Calculated properties

| Formula | Case | Method | Remark | Harmonic frequency ω [cm-1] |
|---|---|---|---|---|
| Q³ α-cristobalite SiO2(101) surface (4.9 SiOH nm⁻²) | band of the rock of CH2 bonded to C and N (mixed with the rock of CH3 bonded to C; the higher in wavenumber of 2 such; one mode per cell) at the reacting site after the step O-SiMe3* + SiH2(NEt2)2 → O-SiH2(NEt2)* + SiMe3(NEt2) (earlier: SiMe3(NMe2) binds at O-H and loses NMe2 as HNMe2), cell area 1.6 nm² | r2SCAN+rVV10 | such values missed their lab check in r2SCAN+rVV10; the product may have lower forms | 1220 |